Computed values

Crystal & Symmetry & System & Functional & Result \\
\hline
cadmium chloride (CdCl$_2$) & R$\bar{3}$m & +1.5% biaxial strain in the (0001) plane & PBE+D4 & strain-induced change in total energy 2.239 meV/atom; ⟨σ$_∥$⟩ (tension positive) 0.937 GPa \\
Co$_2$NiCu & Imm2 & +2.4% shear strain between [100] and [010] & EAM (force field) & strain-induced change in total energy 1.133 meV/atom; shear stress 1.336 GPa \\